Calculated properties

Crystal & Functional & Remark & Log10 of an upper bound on the high-pressure rate constant in s⁻¹ (200 °C) & Log10 of an upper bound on the high-pressure rate constant in s⁻¹ (300 °C) & Log10 of an upper bound on the high-pressure rate constant in s⁻¹ (400 °C) \\
\hline
gas-phase reaction SnMe3(vinyl) → SnMe3 + vinyl & a collision-limit estimate on ωB97M(2)//PBE0-D3(BJ) & not checked against measurements & -17.6 & -11.2 & -6.8 \\